- rocksalt thulium nitride(100), terminated by TmN over TmN: DFT (r2SCAN) surface energy per unit area 1.27 J m-2
- YFe6Ga6(010) (#71), terminated by YGa4 over Ga: DFT (r2SCAN) E_vac − E_F 4.26 eV